Simulation summary

[our DFT code (r²SCAN)] WSe2, doped with 10^20.7 cm⁻³ Ta, grown at 400 °C with anion share 0 (remark: in holes, at the solubility limit): doping limit in cm⁻³ (log10) = 20.27
[VASP (PBEsol)] GaP, doped with 10^18.9 cm⁻³ Mg, grown at 1000 °C with anion share 0.2 and 10^−2 bar of hydrogen, annealed at 500 °C (remark: in holes, at the solubility limit): doping limit in cm⁻³ (log10) = 19.09
[our DFT code (r²SCAN)] CuAlO2 with 50% CuGaO2, doped with 10^19.9 cm⁻³ Mg, grown at 950 °C with anion share 0.6 and copper share 1 and 10^−2 bar of hydrogen, annealed at 600 °C (remark: hydrogen from H2 or its compound with the anion, whichever gives it the lower chemical potential; in holes, at the solubility limit): doping limit in cm⁻³ (log10) = 20.99
[our DFT code (r²SCAN)] SnSe containing 10^20 Na atoms/cm³, grown at 700 °C and anion richness 1 (0 = anion-poor, 1 = anion-rich) (remark: in holes, at the solubility limit): doping limit in cm⁻³ (log10) = 20.68
[our DFT code (r²SCAN)] WS2 containing 10^17 Nb atoms/cm³, grown at 900 °C and anion richness 0.75 (0 = anion-poor, 1 = anion-rich) (remark: in holes, at the solubility limit): doping limit in cm⁻³ (log10) = 20.71
[our DFT code (r²SCAN)] SnO, doped with 10^18.5 cm⁻³ Tl, grown at 300 °C with anion share 1 and 10^−2 bar of hydrogen, annealed at 250 °C (remark: hydrogen from H2 or its compound with the anion, whichever gives it the lower chemical potential; in holes, at the solubility limit): doping limit in cm⁻³ (log10) = 19.48
[VASP (PBEsol with hybrid band edges)] BP, doped with 10^19.6 cm⁻³ Be, grown at 1050 °C with anion share 0.5 and 10^−1 bar of hydrogen, annealed at 600 °C (remark: in holes, at the solubility limit): doping limit in cm⁻³ (log10) = 18.49
[VASP (PBEsol with hybrid band edges)] ZnTe containing 10^17.4 As atoms/cm³, grown at 920 °C and anion richness 0.65 (0 = anion-poor, 1 = anion-rich) (remark: in holes, at the solubility limit): doping limit in cm⁻³ (log10) = 18.72
[VASP (PBEsol with hybrid band edges)] GaAs, doped with 10^20.45 cm⁻³ Zn, grown at 900 °C with anion share 0.65 (remark: in holes, at the solubility limit): doping limit in cm⁻³ (log10) = 20.19
[our DFT code (r²SCAN)] Si with 10% Ge, doped with 10^19.45 cm⁻³ B, grown at 425 °C (remark: in holes, at the solubility limit): doping limit in cm⁻³ (log10) = 17.72
[our DFT code (r²SCAN)] GaSb containing 10^16.2 Be atoms/cm³, grown at 700 °C and anion richness 0.6 (0 = anion-poor, 1 = anion-rich) (remark: in holes, at the solubility limit): doping limit in cm⁻³ (log10) = 20.46
[VASP (PBEsol with hybrid band edges)] MoS2 containing 10^20.6 Nb atoms/cm³, grown at 1100 °C and anion richness 0.76 (0 = anion-poor, 1 = anion-rich) (remark: in holes, at the solubility limit): doping limit in cm⁻³ (log10) = 20.08
[our DFT code (r²SCAN)] 46% GaAs-alloyed GaSb:Be (N_Be = 10^19.62 cm⁻³, T_growth = 700 °C, anion share = 0.7) (remark: in holes, at the solubility limit): doping limit in cm⁻³ (log10) = 20.51
[HSE (33% exact exchange) defect energies in mass action] ZnTe containing 10^15 Li atoms/cm³, grown at 930 °C and anion richness 1 (0 = anion-poor, 1 = anion-rich) (remark: in holes, at the solubility limit): doping limit in cm⁻³ (log10) = 19.63
[HSE06 defect and phase energies in mass-action equilibrium] (Cd, Te)-codoped GaSe (10^17.3 and 10^19.5 cm⁻³, respectively) grown at 750 °C and an anion share of 1 (remark: in holes, at the solubility limit): doping limit in cm⁻³ (log10) = 15.64
[VASP (PBEsol with hybrid band edges)] BAs containing 10^19.6 Be atoms/cm³, grown at 900 °C and anion richness 0.35 (0 = anion-poor, 1 = anion-rich) (remark: in holes, at the solubility limit): doping limit in cm⁻³ (log10) = 19.22